Calculated properties

formula, case, functional, remark, bond length I-Ti [Å], hydrogen-bond length from H to its acceptor (accepted from O) [Å], height above the adsorbate-free surface's top heavy atom [Å]
amorphous SiO2 with 4.1 OH groups/nm², "I atom (bonded to Ti; accepting an H bond from O; one of 2 alike) of intact adsorbed TiI4, adsorbed at a surface density of 0.69 × 10¹⁴ per cm²", r2SCAN+rVV10, "one small patch, and a learned potential made the glass; the surface is metastable, as it has a lower form", 2.64, 2.67, 2.6